First-principles data

* oxygen vacancy in amorphous In–Ga–Zn–O (In:Ga:Zn = 4:1:1), N = 174 atoms, sample 7: hybrid DFT (HSE06) (remark: a learned potential made the glass; not checked against measurements) long-range migration barrier from the deepest site (charge +2) 1.43 eV
* gas-phase reaction e + PbOCl → PbCl + O⁺ + 2e: ωB97M-V//ωB97X-D3(BJ) (remark: not checked against measurements) thermochemical threshold energy at 0 K 16.41 eV
* clean GaAs(001)-β2(2×4), reaction GaCH3(g) → GaCH3* (adsorption of a growth species), 2.55 nm² cell: r2SCAN+rVV10 (remark: not checked against measurements; includes a rearrangement of the surface) adsorption energy (negative if bound) -2.76 eV
* gas-phase reaction SnCl2(OH)2 → SnCl(OH)2 + Cl: a collision-limit estimate on PBE0-D3(BJ) (remark: not checked against measurements) log10 of an upper bound on the high-pressure rate constant in s⁻¹ (200 °C) -22.0, log10 of an upper bound on the high-pressure rate constant in s⁻¹ (300 °C) -15.2, log10 of an upper bound on the high-pressure rate constant in s⁻¹ (400 °C) -10.5
* Si4O5N2-on-silicon system with (001) substrate orientation, O atom (bonded to 3 Si at 1.74 to 1.80 Å; 0.1 Å from the defect's centre; 3.0 Å into the amorphous Si4O5N2 from the interface) at an N vacancy (charge +1; 3.0 Å into the amorphous Si4O5N2 from the interface) in a stack: r2SCAN ΔSCF on HSE06 geometries (remark: atoms' shifts narrowly missed their lab check; one small model of the interface; atoms move off their sites) core-level O 1s binding-energy shift (relative to the mean line inside the amorphous Si4O5N2 without the defect) 2.18 eV
* rutile SnO2(110) fluorinated to a coverage of 9.3 F atoms/nm², reaction SnH3* + F* → Sn vacancy + SnH3F(g) at a top Sn atom (originally bonded to 5 O and 1 F), surface unit cell of 1.29 nm²: HSE06-D3(BJ)//r2SCAN+rVV10 (remark: not checked against measurements; a state may be metastable; sensitive to the slab's thickness) desorption energy of the etch product 1.77 eV
* gas-phase dissociative electron attachment e⁻ + RhMe(CO)3 → Rh(CO)3 + CH3⁻: CCSD(T)//ωB97X-D3(BJ) (remark: not checked against measurements) thermochemical threshold energy at 0 K 2.43 eV
* ZrO2:Ce (Pca2₁, Ce on 6.25% of cation sites), (001) thin film under -3% epitaxial strain, equal biaxial, one Zr30Ce2O64 SQS supercell, single-domain, Cartesian 1 along the longest lattice vector of the polar cell, 3 along +P with fluorite as the zero of polarization: DFT (r2SCAN) (remark: not checked against measurements; functionals disagree widely) piezoelectric constant d33,f of a clamped film (along its normal) -1.15 pm/V
* the aqueous oxidation of the In-N bond of In(OH)2(H2O)-NH2 (a cluster model of InN) by Br2, 3 further explicit waters, etchant at 1 mol/L, multistep oxidation: r2SCAN-D4/SMD//B3LYP-D4 (remark: this method missed its lab check; the change with temperature is unreliable; rough, as its top isn't a saddle; the metal has fewer neighbors than in many solids, so may react far more easily than its film; the metal may hold too few waters; ωB97M-V's barriers on metals are below measured ones) log10 of the Eyring rate per bond in s⁻¹ (80 °C, 1 mol/L of etchant) 1.7
* SiH2Cl2 adsorbed on Co/Si-terminated CoSi(100) precovered with 8.5 Cl per nm², 1.17 nm² cell: RPBE//rev-vdW-DF2 (remark: the same calculation in rev-vdW-DF2 missed its lab check on clean surfaces; the surface itself rearranges; it may split as it lands; an adsorbed state may be short-lived; it binds differently on the clean surface) change in adsorption energy from the clean surface (positive if weaker) 0.88 eV
* dissociation of adsorbed CH3C(CH2)N into adsorbed CH3C(CH)N and H on Mo(111): harmonic transition-state theory on RPBE//rev-vdW-DF2 log10 of the forward rate constant in s⁻¹ (200 °C) 10.8, log10 of the forward rate constant in s⁻¹ (300 °C) 11.2, log10 of the forward rate constant in s⁻¹ (400 °C) 11.5, log10 of the backward rate constant in s⁻¹ (300 °C, per site at unit coverages) 4.7
* Sn–Sn pair (neutral atoms, isolated), collision: head-on, energy: CM frame, electronic state: lowest found: scalar-relativistic PBE0 (remark: not checked against measurements) distance of closest approach (at 1000 eV) 0.728 Å, distance of closest approach (at 3000 eV) 0.526 Å
* α-cristobalite SiO2(101) with 4.9 Q³ silanols/nm², Hf atom (in C10H26HfN3; bonded to 3 N, and to 2 O of the surface) of the adsorbed product of the step O-Hf(NEt2)3* → O-Hf(NHEt)(NEt2)2* + CH2=CH2 (earlier: Hf(NEt2)4 binds at O-H and loses NEt2 as HNEt2), 0.61 nm⁻² coverage: r2SCAN on r2SCAN+rVV10 geometries (remark: the product may have lower forms) Bader charge of Hf (ground state) 2.44 e, Bader charge of Hf (with the core hole, counting its charge) 2.47 e, adsorbate's gain of Bader electrons with the core hole (which overstates the charge transfer) 0.21
* the reaction Al(CH3)3Cl* + WCl4* → Al(CH3)2Cl* + W(CH3)Cl4* on W(110): rev-vdW-DF2 (remark: this method puts whole depositions too far uphill; a bond is so stretched that an adsorbate may be little more than its pieces) reaction energy (each species adsorbed separately) 0.34 eV
* dissociation of adsorbed CHCHCHO into adsorbed CHCHCH and O on Cu(111): r2SCAN+rVV10//rev-vdW-DF2 (remark: the same calculation in rev-vdW-DF2 missed its lab check) activation barrier from the adsorbed reactant 1.41 eV
* diffusion of H through the fcc Al lattice: DFT (r2SCAN) (remark: this method missed its lab check) activation energy including any defect formation 0.21 eV
* monoclinic Hf0.5Zr0.5O2 of space group P21/c doped with Y (3.12% of cation sites) and Gd (3.12% of cation sites), compensated by vacancies on 1.56% of O sites, zero external stress, random alloy modelled by one Hf15Zr15YGdO63 SQS: DFT (LDA) (remark: not checked against measurements) energy relative to the polar Pca21 phase -29.7 meV per formula unit
* O-precovered Ru(0001) (0.25 ML, hcp sites, 2×2), surface Ru atom (bonded to O and 9 Ru, and to C and S of the adsorbate; 1.1 Å below the adsorbate-free surface's top heavy atom) beside intact adsorbed COS, 0.99 nm⁻² coverage: r2SCAN on r2SCAN+rVV10 geometries (remark: partly dissociated, with a bond stretched by over 18%; at best metastable, as a reacted form is lower) Bader charge of Ru (ground state) 0.33 e, Bader charge of Ru (with the core hole, counting its charge) 0.00 e
* amorphous Al2O3 with 7.2 OH per nm², surface Al atom (bonded to 4 O, and to Si of the adsorbate; 1.6 Å below the adsorbate-free surface's top heavy atom) beside reacted SiCl2 (turned into Cl2HOSi (with OH from the slab, on Al)), coverage 0.90 per nm²: r2SCAN on r2SCAN+rVV10 geometries (remark: one small patch, and a learned potential made the glass; the surface is metastable, as it has a lower form; other products may be lower) Bader charge of Al (ground state) 2.40 e, Bader charge of Al (with the core hole, counting its charge) 2.25 e
* Si(100)-(2×1):H with one H bonded to each Si of every dimer, band of the Si-H stretch of SiH bonded to three Si (one mode per cell) at the reacting site after the step Si-H* + SiMe3Cl → Si-SiMe3* + HCl, 1.2 nm² supercell: rev-vdW-DF2 (remark: not checked against measurements; the product may have lower forms) infrared intensity (per cell, field normal to the surface) 12 km/mol
* gaseous Ni(SiH3)Cp: PBE0-D3(BJ)//ωB97X-D3(BJ) (remark: the singlet is spin-contaminated, so the true gap may be twice this) energy of the singlet relative to the triplet 35.3 kJ/mol
* the aqueous conversion of [VOCl(OH)(H2O)2] (square pyramidal, doublet) to [VOCl(OH)(H2O)3] (octahedral, doublet), balanced by liquid water: ωB97M-V/SMD//B3LYP-D4 with 12 explicit outer waters and a learned potential's vibrations (remark: not checked against measurements; unsure by about 10 kJ/mol) standard Gibbs energy change at 25 °C 14.0 kJ/mol
* amorphous multicomponent oxide with In, Ga and Zn cations in a mole ratio of 2:1:1, In atom (bonded to 5 O at 2.02 to 2.52 Å), no defects, quench #2: HSE06 on r2SCAN geometries (remark: such values missed their lab check, which had only other elements; a learned potential made the glass) quadrupole coupling C_Q of ¹¹⁵In -242 MHz
* InP (F-43m, no. 216), held under 8 GPa hydrostatic compression: RPBE lattice constant a 5.794 Å [observed: InP (cubic, F-43m) at ambient pressure: a = 5.869 Å]